When BiPb3 in Pm-3m, no. 221 (resistance: 4, gap: 1.91) is calculated with scqubits, the limiting temperature of the qubit is 1.3 K and the common logarithm of the relaxation time in μs that quasiparticles allow at 0.5 K is 14.1.